First-principles data

| Formula | Symmetry | Case | Functional | Result |
|---|---|---|---|---|
| CdI2-type MgI₂ | - | strained +2.25% in shear between [11̄00] and [112̄0] | LDA | energy relative to the unstrained cell 0.922 meV/atom; shear stress 0.411 GPa |
| Cd₇S₅Se₂ | R3m, no. 160 | (0001) in-plane biaxial strain of -3% | MACE-MPA-0 (machine-learned potential) | energy relative to the unstrained cell 12.80 meV/atom; mean in-plane stress, positive in tension -2.554 GPa |